According to r²SCAN, a Ga atom (bonded to 4 O and 1 H; to 4 O without the defect; 1.97 Å from the defect) at interstitial H (charge -1; as H on metal; nearest metals Zn at 1.6 Å, Ga at 2.0 Å, Zn at 2.2 Å, Zn at 2.8 Å and Ga at 2.9 Å) in non-crystalline InGaZnO4 formed by cooling at 3 kelvin per picosecond (remark: not checked against measurements; a learned potential made the glass; usually not the lowest form at this charge; without the cell's charged background, about 0.2 eV higher per unit of positive charge; with the core hole its sign may differ) has an initial-state contribution to the Ga 1s binding energy shift from the average over Ga atoms in the defect-free film of 0.41 eV and a Ga 1s binding energy shift in the initial-state approximation, relative to the same atom without the defect of -0.04 eV.